| compound | symmetry | method | result |
|---|---|---|---|
| NiGaO₃ | P1̄, triclinic | r2SCAN+U | mean on site force constant (Ni) 382 N/m; mean on site force constant (Ga) 257 N/m; mean on site force constant (O) 235 N/m |
| Ba3CoTa2O9 | P-3m1 | r2SCAN+U | mean on site force constant (Ba) 112 N/m; mean on site force constant (Co) 144 N/m; mean on site force constant (Ta) 500 N/m; mean on site force constant (O) 184 N/m |
| delafossite LaCuO2 | R-3m | DFT (r2SCAN) | mean on site force constant (La) 176 N/m; mean on site force constant (Cu) 193 N/m; mean on site force constant (O) 170 N/m |
| FeAlO3 | Pna21 | r2SCAN+U | mean on site force constant (Fe) 277 N/m; mean on site force constant (Al) 362 N/m; mean on site force constant (O) 254 N/m |